First-principles data

Calculations on Na2MgSeS (I212121) with PBEsol+D3(BJ) yield an energy of mixing from Na2MgSe2 and Na2MgS2 in the P-4m2 structure of -1.040 meV/atom.